{"formula": "Zn2TeSe", "sg": "P-4m2", "case": "Ni_Zn center", "xc": "r2SCAN+rVV10 with HSE06 band edges", "trap level Et − Ev (0/-1) [eV]": 1.44, "trap depth Ec − Et (0/-1) [eV]": 0.55}
{"formula": "cubic BaSnO3", "sg": "Pm-3m", "case": "La on Ba's site", "xc": "hybrid DFT (HSE06)", "remark": "further charges may be stable", "trap level Et − Ev (+1/0) [eV]": 2.51, "trap depth Ec − Et (+1/0) [eV]": 0.00}
{"formula": "petedunnite (CaZnSi2O6)", "case": "Al_Si center", "xc": "r2SCAN with HSE06 band edges", "trap level Et − Ev (0/-1) [eV]": 1.72, "trap depth Ec − Et (0/-1) [eV]": 4.45}
{"formula": "Sn2O(CN2)", "sg": "Pccn", "case": "Sb_Sn center", "xc": "hybrid DFT (HSE06)", "remark": "further charges may be stable", "trap level Et − Ev (+1/-3) [eV]": 1.47, "trap depth Ec − Et (+1/-3) [eV]": 0.52}
{"formula": "HgCd2S3", "sg": "Cc", "case": "H_i center", "xc": "hybrid DFT (HSE06)", "trap level Et − Ev (+1/0) [eV]": 1.51, "trap depth Ec − Et (+1/0) [eV]": 0.01}
{"formula": "Ca2Mg2GeSi", "sg": "P4mm", "case": "Vac_Mg center", "xc": "hybrid DFT (HSE06)", "trap level Et − Ev (0/-1) [eV]": 0.01, "trap depth Ec − Et (0/-1) [eV]": 0.48, "trap level Et − Ev (-1/-2) [eV]": 0.04, "trap depth Ec − Et (-1/-2) [eV]": 0.45}
{"formula": "Sr6ZrO8", "sg": "Fm-3m", "case": "Cl_O center, on the 24e position, fractional coordinates 0.21, 0, 0", "xc": "r2SCAN with HSE06 band edges", "remark": "further charges may be stable", "trap level Et − Ev (+1/0) [eV]": 4.79, "trap depth Ec − Et (+1/0) [eV]": 0.51}
{"formula": "diopside (CaMgSi2O6)", "sg": "C2/c", "case": "Si vacancy", "xc": "hybrid DFT (HSE06)", "trap level Et − Ev (-1/-2) [eV]": 3.99, "trap depth Ec − Et (-1/-2) [eV]": 3.02, "trap level Et − Ev (-2/-3) [eV]": 4.03, "trap depth Ec − Et (-2/-3) [eV]": 2.98, "trap level Et − Ev (-3/-4) [eV]": 4.56, "trap depth Ec − Et (-3/-4) [eV]": 2.45}
{"formula": "Al2Si2O7", "sg": "C2/c", "case": "interstitial Al", "xc": "hybrid DFT (HSE06)", "trap level Et − Ev (+3/+1) [eV]": 5.16, "trap depth Ec − Et (+3/+1) [eV]": 2.02}
{"formula": "NaI3O8", "sg": "P-4", "case": "Cl_O center, site multiplicity 4, Wyckoff letter h, frac. coords 0.27 0.43 0.79", "xc": "hybrid DFT (HSE06)", "trap level Et − Ev (+1/-1) [eV]": 2.69, "trap depth Ec − Et (+1/-1) [eV]": 1.96}
{"formula": "AgIn2AsS2", "sg": "I-4m2", "case": "S on As's site", "xc": "r2SCAN+rVV10 with HSE06 band edges", "trap level Et − Ev (+1/0) [eV]": 0.79, "trap depth Ec − Et (+1/0) [eV]": 0.01}
{"formula": "LaSe2", "sg": "P21/c", "case": "F on Se's site, site 4e at 0.5 0.68 0.38", "xc": "r2SCAN+rVV10 with HSE06 band edges", "remark": "further charges may be stable", "trap level Et − Ev (+1/-1) [eV]": 0.12, "trap depth Ec − Et (+1/-1) [eV]": 0.55}
{"formula": "scheelite-type ScVO4", "sg": "I41/a", "case": "Sc on V's site", "xc": "r2SCAN with HSE06 band edges", "remark": "further charges may be stable", "trap level Et − Ev (0/-2) [eV]": 1.30, "trap depth Ec − Et (0/-2) [eV]": 2.68}
{"formula": "CaMg2As2", "sg": "P-3m1", "case": "Se_As center", "xc": "hybrid DFT (HSE06)", "trap level Et − Ev (+1/0) [eV]": 1.88, "trap depth Ec − Et (+1/0) [eV]": 0.03}
{"formula": "berndtite (SnS2)", "sg": "P-3m1", "case": "Sb_Sn center", "xc": "hybrid DFT (HSE06)", "trap level Et − Ev (+1/0) [eV]": 1.59, "trap depth Ec − Et (+1/0) [eV]": 0.80, "trap level Et − Ev (0/-1) [eV]": 1.78, "trap depth Ec − Et (0/-1) [eV]": 0.62}
{"formula": "Sn3F8", "sg": "P2_1/c", "case": "Vac_F center, on the 4e position, fractional coordinates 0.27, 0.69, 0.46", "xc": "DD-RSH-CAM", "trap level Et − Ev (+1/-1) [eV]": 3.07, "trap depth Ec − Et (+1/-1) [eV]": 3.10}
{"formula": "Ca2Pb", "sg": "Pnma", "case": "Sb_Pb center", "xc": "hybrid DFT (HSE06)", "remark": "further charges may be stable", "trap level Et − Ev (+1/0) [eV]": 0.36, "trap depth Ec − Et (+1/0) [eV]": 0.00}
{"formula": "LiVO2(TeO3)", "sg": "P2_12_12_1", "case": "H_i center", "xc": "r2SCAN with HSE06 band edges", "trap level Et − Ev (+1/0) [eV]": 2.02, "trap depth Ec − Et (+1/0) [eV]": 2.00}
{"formula": "Sc2WO6", "sg": "P4_2/mnm", "case": "Sc_i center", "xc": "r2SCAN with HSE06 band edges", "remark": "further charges may be stable", "trap level Et − Ev (+3/+2) [eV]": 2.96, "trap depth Ec − Et (+3/+2) [eV]": 0.98}
{"formula": "Sr2RhTaO6", "sg": "I4/m", "case": "F on O's site, site 8h at 0.22 0.29 0", "xc": "r2SCAN with HSE06 band edges", "remark": "further charges may be stable", "trap level Et − Ev (+1/0) [eV]": 2.25, "trap depth Ec − Et (+1/0) [eV]": 0.77}
{"formula": "Ba2Bi2O7", "sg": "Imma", "case": "interstitial H", "xc": "hybrid DFT (HSE06)", "trap level Et − Ev (+1/0) [eV]": 1.42, "trap depth Ec − Et (+1/0) [eV]": 0.01}
{"formula": "ScIn(BO3)2", "sg": "R-3", "case": "O_i center", "xc": "r2SCAN with HSE06 band edges", "trap level Et − Ev (+2/+1) [eV]": 0.21, "trap depth Ec − Et (+2/+1) [eV]": 5.76, "trap level Et − Ev (+1/0) [eV]": 0.95, "trap depth Ec − Et (+1/0) [eV]": 5.03, "trap level Et − Ev (0/-2) [eV]": 2.65, "trap depth Ec − Et (0/-2) [eV]": 3.32}
{"formula": "orthorhombic YF3", "sg": "Pnma", "case": "S_F center, 4c position, (x, y, z) = (0.48, 0.25, 0.91)", "xc": "r2SCAN with HSE06 band edges", "remark": "further charges may be stable", "trap level Et − Ev (0/-1) [eV]": 5.25, "trap depth Ec − Et (0/-1) [eV]": 5.00}
{"formula": "m-HfO2", "case": "Al_Hf center", "xc": "hybrid DFT (HSE06)", "trap level Et − Ev (+1/-1) [eV]": 1.14, "trap depth Ec − Et (+1/-1) [eV]": 4.57}
{"formula": "Sc2In4O9", "sg": "P-3c1", "case": "F_O center, 12g site at (0.04, 0.36, 0.92)", "xc": "r2SCAN with HSE06 band edges", "trap level Et − Ev (+1/0) [eV]": 3.99, "trap depth Ec − Et (+1/0) [eV]": 0.02}
{"formula": "Mg2HgCdSe4", "sg": "I-42m", "case": "Cd vacancy", "xc": "hybrid DFT (HSE06)", "remark": "further charges may be stable", "trap level Et − Ev (+2/0) [eV]": 0.59, "trap depth Ec − Et (+2/0) [eV]": 1.40, "trap level Et − Ev (0/-2) [eV]": 1.07, "trap depth Ec − Et (0/-2) [eV]": 0.91}
{"formula": "Zr3TiO8", "sg": "I-42m", "case": "H_i center", "xc": "hybrid DFT (HSE06)", "trap level Et − Ev (+1/0) [eV]": 4.11, "trap depth Ec − Et (+1/0) [eV]": 1.02, "trap level Et − Ev (0/-1) [eV]": 4.17, "trap depth Ec − Et (0/-1) [eV]": 0.96}
{"formula": "delafossite CuAlO2", "sg": "R-3m", "case": "N_O center", "xc": "hybrid DFT (HSE06)", "remark": "further charges may be stable", "trap level Et − Ev (0/-1) [eV]": 0.74, "trap depth Ec − Et (0/-1) [eV]": 2.74}
{"formula": "Sr2NdTaO6", "sg": "P21/c", "case": "N on O's site, site 4e at 0.37 0.27 0.56", "xc": "DD-RSH-CAM", "remark": "4f levels left out", "trap level Et − Ev (+3/+2) [eV]": 2.15, "trap depth Ec − Et (+3/+2) [eV]": 4.50, "trap level Et − Ev (0/-1) [eV]": 3.12, "trap depth Ec − Et (0/-1) [eV]": 3.52}
{"formula": "PtP2S6", "sg": "C2", "case": "S vacancy, site 4c at 0.24 0.84 0.24", "xc": "DD-RSH-CAM", "remark": "further charges may be stable", "trap level Et − Ev (+1/0) [eV]": 0.34, "trap depth Ec − Et (+1/0) [eV]": 1.75, "trap level Et − Ev (0/-1) [eV]": 1.14, "trap depth Ec − Et (0/-1) [eV]": 0.94}
{"formula": "LiNbO3-type ZnSnO3", "case": "Al_Zn center", "xc": "r2SCAN with HSE06 band edges", "trap level Et − Ev (+1/0) [eV]": 3.13, "trap depth Ec − Et (+1/0) [eV]": 0.01}
{"formula": "Li5AlO4", "sg": "Pbca", "case": "Ho_Li center, 8c position, (x, y, z) = (0.17, 0.62, 0.61)", "xc": "r2SCAN with HSE06 band edges", "remark": "further charges may be stable; 4f levels left out", "trap level Et − Ev (+2/+1) [eV]": 5.03, "trap depth Ec − Et (+2/+1) [eV]": 1.60, "trap level Et − Ev (+1/0) [eV]": 5.76, "trap depth Ec − Et (+1/0) [eV]": 0.87}